DFT results

| Formula | Symmetry | Case | Functional | Remark | Result |
|---|---|---|---|---|---|
| ScZnAlO₄ | #160 | - | DFT (LDA) | - | calculated electronic band gap 3.3 eV |
| NbNiAl₂ (100) surface | #119 | 7.6 Å thick film | DFT-r2SCAN | doubtful: it includes the strain energy of another functional's geometry | surface energy σ 1.9 J m-2 |
| Al3InN4 | Pmmm | - | MACE-MPA-0+D3(BJ) (machine-learned potential) | - | ΔE_f -0.9 eV atom⁻¹ |
| Rb₂PtS₂ (100) surface | #71 | 7.4 Å thick film | DFT-PBE | - | electron work function 2.9 eV |
| NbW₃Se₈ | #25 | neutral selenium vacancy (site 2 of 4), 24-atom supercell, referenced to the pure elements | PBE+D3(BJ) | - | ΔE_f 3.0 eV |
| orthorhombic PdSe₂ (100) surface | - | 6.3 Å thick film | DFT-PBE | - | mean nearest-neighbour (NN) spacing 2.491 Å; separation of the film's two opposite outermost atomic planes 4.821 Å; shortest interatomic distance d_min 2.461 Å |
| TiTaSi4 | C2 | Al substituting for Si (site 4 of 4), 1 in 20 | DFT-PBE | - | substitution energy -0.3 eV |
| Hf₂TaNbC₄ | #123 | - | RPBE | - | N(E) within ~0.2 eV of E_F 0.276 states/eV per atom |
| MoReS₄ | #51 | - | LDA+SOC | - | N(E) within ~0.4 eV of E_F 0.413 states/eV per atom |
| Mn₂Sb (100) surface | #129 | 9.7 Å thick film | DFT (LDA) | not the ground state | calculated electronic band gap 0.0 eV |
| NiCu₂ (001) surface | #139 | 10.6 Å thick film | DFT-PBEsol | doubtful | N(E) within ~0.2 eV of E_F 0.706 states/eV per atom |
| Mo4S3Te5 | - | As substituting for Te (site 2 of 5) in a sheet, 20% As | DFT-PBEsol | doubtful | electron work function 5.0 eV |